DFT results

## ordered Ba₀.₂Ca₀.₈Se [R3̄m, no. 166]
r2SCAN results
density: 4.10 g/cm³
energy above competing phases: 29 meV/atom
cohesive energy: 4.61 eV/atom